Computed values

Compound	Symmetry	Case	Method	E_form [eV]
NaAsS2	No. 9	neutral sodium vacancy (VNa), 32-atom supercell, referenced to the pure elements	SevenNet-0+D3(BJ) (machine-learned potential)	2.93